Simulation summary

| Compound | Space group | Theory | Electronic density of states at the Fermi level N(E_F) [per eV per atom] |
|---|---|---|---|
| monoclinic CrIn2F4 | P2/m | r2SCAN+U+rVV10 | 0.12 |